A surface Zn atom (bonded to 3 O, and to Cl of the adsorbate; level with the adsorbate-free surface's top heavy atom; one of 2 alike) beside intact adsorbed HfCl4 on bare wurtzite ZnO(10-10) (coverage 0.75 per nm²) was studied in PBEsol ΔSCF on r2SCAN+rVV10 geometries (remark: its lab check passed, but had no case like this), where its Zn 2p3/2 binding energy shift relative to the substrate peak equals 0.33 eV.